Q: What does GGA-PBE give for ZrHfO₄ [#18]?
A: The electron effective mass m* is 1.40 mₑ.

Q: What does r²SCAN give for TaNbSi₄ [#3] (+3.38% shear deformation between [001] and [100])?
A: The DOS near E_F (about ±0.4 eV) is 0.283 states/eV per atom, the strain-induced change in total energy is 7.819 meV per atom and the shear stress is 5.097 GPa.

Q: What does LDA give for Zn2InAlO5 [P63/mmc] (+2% biaxial strain in the (0001) plane, other dimensions held)?
A: The computed lowest direct bandgap is 1.596 eV.

Task: estimate the PET-OMAD-S (machine-learned potential) result for Ga₂AlBP₄ [#156].
Answer: formation enthalpy -0.3 eV atom⁻¹

Q: What does PET-OMat-S (machine-learned potential) give for Li₇VO₆ [#146]?
A: The B_0 is 94 GPa.

Task: estimate the GFN1-xTB (tight binding) result for Co₃NiSi₈ [#166] (-0.5% axial strain in the [112̄0] direction).
Answer: mean atomic volume 14 A^3/atom

Q: What does GGA-PBE give for Ti3Co3Ge2Si [P-62m] (+0.5% biaxial strain in the (0001) plane)?
A: The computed band-gap energy is 0.0 eV.

Task: estimate the HSE result for ScIn2YN4 [P3m1] (+3% biaxial strain in the (11-20) plane).
Answer: computed lowest direct bandgap 1.586 eV

Q: What does GGA-PBEsol give for calcite-type indium(III) borate [#167] ((0001) biaxial strain, ε = -1.5%)?
A: The static ε_r is 10.

Task: estimate the SevenNet-0 (machine-learned potential) result for Ag₂AsO₃F [#15] (remark: without LO-TO splitting).
Answer: highest Γ-point phonon frequency 757 cm-1

Task: estimate the GGA-PBE result for KSnS₂ [#166] (+2% axial strain in the [0001] direction).
Answer: DOS near E_F (about ±0.2 eV) 0.734 states/eV per atom, average band velocity magnitude at E_F 2.488 10⁵ m/s, strain-induced change in total energy 1.615 meV per atom and longitudinal stress in uniaxial tension (+) or compression (−) 1.005 GPa

Q: What does SevenNet-l3i5 (machine-learned potential) give for TiMnO₄ [#65] (remark: without LO-TO splitting)?
A: The highest Γ-point phonon frequency is 755 cm-1.